We ran ωB97M-V/C-PCM//B3LYP-D4 on the aqueous oxidation of the Si-Si bond of Si(OH)3-SiH2CH3 (a cluster model of carbon-doped silicon) by peracetic acid (3 additional explicit water molecules, 1 M etchant, stepwise oxidation) (remark: this method missed its lab check) and found that its ΔG‡(25 °C, largest rise from reactants or any earlier minimum) is 78.5 kJ/mol and its per-bond log10 TST rate (rate in s⁻¹) for 1 M etchant at T = 25 °C is -1.0.
When Si-C bond breaking by NH2O⁻ in the water-solvated Si(OSiH3)(OH)2-CH3 cluster model of a low-permittivity organosilicate (adduct-free direct alternative to the lowest reaction path identified, at 1 M etchant with 3 more explicit waters) is calculated with ωB97M-V/SMD//B3LYP-D4 (remark: this method missed its lab check), the ΔG‡(25 °C, largest rise from reactants or any earlier minimum) is 155.5 kJ/mol.
We ran PBE0-D3(BJ)/SMD//B3LYP-D4 on the reaction of HF with SiF3–NHSi(CH3)3 (model compound for SiCN) that cleaves the Si–N linkage in aqueous solution (plus 3 explicit H2O, etchant conc. 1 M, proceeding associatively) (remark: this method missed its lab check; ωB97M-V's Si-N barriers are far below those from measured etch rates) and found that its ΔG‡(25 °C, largest rise from reactants or any earlier minimum) is 62.3 kJ/mol and its per-bond log10 TST rate (rate in s⁻¹) for 1 M etchant at T = 25 °C is 1.9.
When HF-assisted H2O2 oxidation of the Si–H bond in Si(SiH3)2(OH)-H in water (Si cluster model) (3 more explicit waters, c(etchant) = 1 mol/L, etchant preassembled, oxidation in multiple steps) is calculated with DLPNO-CCSD(T)/CBS//B3LYP-D4 plus ωB97M-V/SMD solvation (remark: this method missed its lab check), the ΔG‡(25 °C, largest rise from reactants or any earlier minimum) is 113.2 kJ/mol and the log10 of the Eyring rate constant per bond (s⁻¹) at 25 °C and 1 M preassociated etchant is -7.0.
We ran PBE0-D3(BJ)/SMD//B3LYP-D4 on the aqueous cleavage of the W-O bond of WO2(OH)-OWO2OH (a cluster model of WO3) by HF (no further explicit waters, etchant at 1 mol/L, a path on which the metal first binds the new group) (remark: this method missed its lab check; the metal has fewer neighbors than in many solids, so may react far more easily than its film; the metal may hold too few waters; ωB97M-V's barriers on metals are below measured ones; forms with a further bridge, which can be much lower, were left out) and found that its ΔG‡(25 °C, largest rise from reactants or any earlier minimum) is 43.5 kJ/mol and its per-bond log10 TST rate (rate in s⁻¹) for 1 M etchant at T = 25 °C is 5.2.
We ran ωB97M-V/C-PCM//B3LYP-D4 on OH⁻-mediated Si–N bond scission in the SiCN model cluster Si(OH)3-N(CH3)SiH3 in water (plus 3 explicit H2O, etchant conc. 1 M, proceeding associatively) (remark: this method missed its lab check; ωB97M-V's Si-N barriers are far below those from measured etch rates) and found that its ΔG‡(25 °C, largest rise from reactants or any earlier minimum) is 60.8 kJ/mol and its per-bond log10 TST rate (rate in s⁻¹) for 1 M etchant at T = 25 °C is 2.1.
When Si-O bond breaking by H2O in the water-solvated SiF3-OSiH3 cluster model of SiO2 (microsolvated by 6 additional waters, in pure water, associative channel) is calculated with LC-ωPBE-D3(BJ)/SMD//B3LYP-D4 (remark: this method missed its lab check; rough, as its top isn't a saddle), the overall free-energy barrier ΔG‡ (25 °C, largest climb from the reactants or any earlier minimum, even an off-pathway one) is 33.6 kJ/mol and the log10 of the Eyring rate constant per bond (s⁻¹) in pure water at 25 °C is 6.9.
When the aqueous cleavage of the Si-O bond of Si(OH)3-OSi(CH3)3 (a cluster model of a silylated oxide or low-k film) by HF with H3O⁺ (3 further explicit waters, etchant at 1 mol/L, its parts already together, associative path) is calculated with r²SCAN-D4/SMD//B3LYP-D4 (remark: this method missed its lab check), the ΔG‡(25 °C, largest rise from reactants or any earlier minimum) is 61.0 kJ/mol and the log10 of the Eyring rate constant per bond (s⁻¹) at 25 °C and 1 M preassociated etchant is 2.1.
When the aqueous oxidation of the Si-Si bond of SiH2(SiH3)-SiH3 (a cluster model of silicon) by HO2⁻ (4 further explicit waters, etchant at 1 mol/L, multistep oxidation) is calculated with r²SCAN-D4/SMD//B3LYP-D4 (remark: this method missed its lab check), the ΔG‡(25 °C, largest rise from reactants or any earlier minimum) is 35.1 kJ/mol and the per-bond log10 TST rate (rate in s⁻¹) for 1 M etchant at T = 25 °C is 6.6.
When the aqueous cleavage of the Si-Ge bond of SiH-Ge at a corner of a ten-atom cage cut from silicon and capped with H, as on a (111) face, with Si elsewhere (a cluster model of SiGe) by water (3 further explicit waters, in pure water, associative path) is calculated with r²SCAN-D4/SMD//B3LYP-D4 (remark: this method missed its lab check; rough, as its top isn't a saddle; ωB97M-V's barriers for Ge and SiGe are far above those from measured etch rates), the ΔG‡(25 °C, largest rise from reactants or any earlier minimum) is 119.5 kJ/mol and the log10 of the Eyring rate constant per bond (s⁻¹) in pure water at 25 °C is -8.1.
When Si-Si bond cleavage in SiH2(SiH3)-SiH3 (a cluster model of silicon) by HF2⁻ in aqueous solution (cluster-continuum, 1 added explicit waters, etchant at 1 M, addition–elimination via an adduct) is calculated with r²SCAN-D4/SMD//B3LYP-D4 (remark: this method missed its lab check; with so few waters the barrier may be far off), the ΔG‡(25 °C, largest rise from reactants or any earlier minimum) is 101.7 kJ/mol and the per-bond log10 TST rate (rate in s⁻¹) for 1 M etchant at T = 25 °C is -5.0.
When the oxidative attack of aqueous HO2⁻ on the Ge–Si bond of the Ge(SiH3)(OH)2–SiH3 cluster model of SiGe (1 further explicit water, etchant at 1 mol/L, an alternative to the lowest path found, multistep oxidation) is calculated with PBE0-D3(BJ)/SMD//B3LYP-D4 (remark: this method missed its lab check; with so few waters the barrier may be far off; ωB97M-V's barriers for Ge and SiGe are far above those from measured etch rates), the ΔG‡(25 °C, largest rise from reactants or any earlier minimum) is 24.0 kJ/mol.